Simulation summary

compound & symmetry & system & functional & remark & result \\
\hline
In$_{2}$PdLa & Cmcm & (001) facet, outermost layer In, subsurface LaPd & r²SCAN & - & isotropic part of the surface stress tensor (positive for tension) 1.6 N/m \\
La3MgO & Pm-3m & (111) surface, ending in La3Mg over O and, on the other side, ending in O over La3Mg & r2SCAN+rVV10 & - & average surface energy 1.10 J m⁻²; directionally averaged mean tensile surface stress f 0.0 N/m \\
Sb$_{2}$TeSe$_{2}$ & R$\bar{3}$m & - & r2SCAN+rVV10 & - & E$_{exfol}$ 19.8 meV Å⁻²; E$_{exfol}$/atom 58 meV/atom; monolayer IP 5.63 eV \\
Na8Ga2O7 & P21/c & interstitial Na, in the growth that favours it most & r2SCAN with HSE06 band edges & - & defect formation energy at mid-gap -0.28 eV \\
cubic SnBaO$_{3}$ & Pm$\bar{3}$m & Ba monovacancy, in the growth limit that most favours this defect & r2SCAN with HSE06 band edges & - & E$_{f}$(q = +2, E$_{F}$ = E$_{VBM}$) 4.42 eV; E$_{f}$(q = -1, E$_{F}$ = E$_{VBM}$) 5.31 eV; E$_{f}$(q = -2, E$_{F}$ = E$_{VBM}$) 6.08 eV \\
V$_{2}$Ta$_{2}$BaO$_{11}$ & R$\bar{3}$m & (10$\bar{1}$4) facet, outermost layer half a plane of Ta$_{2}$O$_{6}$, subsurface V, from the bulk band edges & HSE & - & ionization potential (IP) 9.05 eV \\
K$_{2}$TeO$_{3}$ & P$\bar{3}$ & O monovacancy & r2SCAN with HSE06 band edges & - & zero-phonon line for electron capture in charge state +1 2.77 eV; relaxation energy for electron capture in charge state +1 0.87 eV; average vibrational quantum for electron capture by a centre of charge +1 52 meV; lower limit of the Huang-Rhys parameter for electron capture at q = +1 16.6; configuration-coordinate crossing-point barrier for electron capture by the +1 charge state 1.05 eV; PL peak position for radiative electron capture by the +1 charge state 1.91 eV \\
CdAg$_{2}$O$_{4}$ & I4$_{1}$/a & In substituting for Cd, μ$_{i}$ fixed by the host's decomposition phases & r2SCAN with HSE06 band edges & further charges may be stable & E$_{f}$(q = +1, E$_{F}$ = E$_{VBM}$) -1.23 eV \\